Calculated properties

Compound, Symmetry, Theory, Hole mass (harmonic mean over directions) [m_e]
Ti₃SnO₈, Immm, revTPSS, 1.972